[r2SCAN] a-Al2O3–crystalline MoTi interface, with 2 interfacial O atoms per nm² (remark: a learned potential made the glass; this method failed its lab check): effective work function = 4.132 eV
[r2SCAN] a-HfO2–largely disordered Hf3Pt interface, with 4.5 interfacial O atoms per nm² (remark: a learned potential made the glass; this method failed its lab check): effective work function = 3.585 eV
[r2SCAN] crystalline Ni3Al on amorphous ZrO2 with 4.5 O/nm² between them (remark: a learned potential made the glass; this method failed its lab check): effective work function = 4.450 eV
[r2SCAN] a-HfO2–crystalline Ti3HfC4 interface, with 2 interfacial O atoms per nm² (remark: a learned potential made the glass; this method failed its lab check): effective work function = 3.440 eV
[r2SCAN] a-SiO2–Nb3Cr interface (remark: a learned potential made the glass): effective work function = 3.943 eV, vacuum work function of the electrode cleaved from the insulator = 3.752 eV
[r2SCAN] a-Al2O3–crystalline Al3Mo interface, with 7 interfacial O atoms per nm² (remark: a learned potential made the glass; this method failed its lab check): effective work function = 3.480 eV
[r2SCAN] a-HfO2–CaPt interface (remark: a learned potential made the glass; this method failed a lab check: effective work function on HfO₂): effective work function = 3.268 eV
[r2SCAN] a-HfO2–largely disordered Be3Ta interface, with 4.5 interfacial O atoms per nm² (remark: a learned potential made the glass; this method failed its lab check): effective work function = 3.717 eV
[r2SCAN] a-Al2O3–Ni3Re interface (remark: a learned potential made the glass; this method failed a lab check: effective work function on HfO₂): effective work function = 4.492 eV
[r2SCAN] a-ZrO2–Zr3Os interface (remark: a learned potential made the glass; this method failed a lab check: effective work function on HfO₂): effective work function = 3.690 eV
[r2SCAN] a-ZrO2–AuZn interface (remark: a learned potential made the glass; this method failed a lab check: effective work function on HfO₂): effective work function = 4.035 eV
[r2SCAN] a-HfO2–largely disordered Ca3Mo interface, with 4.5 interfacial O atoms per nm² (remark: a learned potential made the glass; this method failed its lab check): effective work function = 3.345 eV
[r2SCAN] a-HfO2–crystalline TiZrN2 interface, with 7 interfacial O atoms per nm² (remark: a learned potential made the glass; this method failed its lab check): effective work function = 4.659 eV
[r2SCAN] Pd3W on amorphous ZrO2 (remark: a learned potential made the glass; this method failed a lab check: effective work function on HfO₂): effective work function = 4.557 eV
[r2SCAN] a-Al2O3–crystalline Mo3ZrC4 interface, with 4.5 interfacial O atoms per nm² (remark: a learned potential made the glass; this method failed its lab check): effective work function = 4.634 eV
[r2SCAN] a-ZrO2–largely disordered Zr3Cu interface (remark: a learned potential made the glass; this method failed its lab check): effective work function = 3.587 eV
[r2SCAN] a-Al2O3–Nb3V interface (remark: a learned potential made the glass; this method failed a lab check: effective work function on HfO₂): effective work function = 3.777 eV
[r2SCAN] crystalline ZrN on amorphous ZrO2 with 2 O/nm² between them (remark: a learned potential made the glass; this method failed its lab check): effective work function = 3.595 eV
[r2SCAN] a-Al2O3–In3Hf interface (remark: a learned potential made the glass; this method failed a lab check: effective work function on HfO₂): effective work function = 4.007 eV
[r2SCAN] a-Al2O3–Ir3La interface (remark: a learned potential made the glass; this method failed a lab check: effective work function on HfO₂): effective work function = 3.824 eV
[r2SCAN] a-ZrO2–crystalline Hf3TiN4 interface, with 2 interfacial O atoms per nm² (remark: a learned potential made the glass; this method failed its lab check): effective work function = 3.684 eV
[r2SCAN] Ti3In on amorphous HfSiO4 (remark: a learned potential made the glass; this method failed a lab check: effective work function on HfO₂): effective work function = 4.021 eV
[r2SCAN] a-HfO2–crystalline titanium nitride interface, with 7 interfacial O atoms per nm² (remark: a learned potential made the glass; this method failed its lab check): effective work function = 5.674 eV
[r2SCAN] crystalline IrNi on amorphous HfSiO4 with 7 O/nm² between them (remark: a learned potential made the glass; this method failed its lab check): effective work function = 6.096 eV
[r2SCAN] TaTi on amorphous Al2O3 (remark: a learned potential made the glass; this method failed a lab check: effective work function on HfO₂): effective work function = 3.742 eV
[r2SCAN] a-ZrO2–PbW interface (remark: a learned potential made the glass; this method failed a lab check: effective work function on HfO₂): effective work function = 4.209 eV
[r2SCAN] a-HfSiO4–Al3Sb interface (remark: a learned potential made the glass; this method failed a lab check: effective work function on HfO₂): effective work function = 3.849 eV
[r2SCAN] a-HfO2–crystalline MoW interface, with 7 interfacial O atoms per nm² (remark: a learned potential made the glass; this method failed its lab check): effective work function = 4.148 eV
[r2SCAN] a-ZrO2–Fe3Ir interface (remark: a learned potential made the glass; this method failed a lab check: effective work function on HfO₂): effective work function = 4.453 eV
[r2SCAN] a-HfO2–crystalline RuTi interface, with 4.5 interfacial O atoms per nm² (remark: a learned potential made the glass; this method failed its lab check): effective work function = 4.200 eV
[r2SCAN] largely disordered ScY on amorphous HfO2 (remark: a learned potential made the glass; this method failed its lab check): effective work function = 3.384 eV
[r2SCAN] a-HfO2–largely disordered lead interface, with 4.5 interfacial O atoms per nm² (remark: a learned potential made the glass; this method failed its lab check): effective work function = 4.689 eV